First-principles data

monoclinic Al2 Ba1 S6 Sn1 in C2/c, monoclinic
functional: r2SCAN+rVV10
calculated volume deformation potential of the minimum direct band gap: -0.88 eV
bulk modulus of elasticity: 55.2 GPa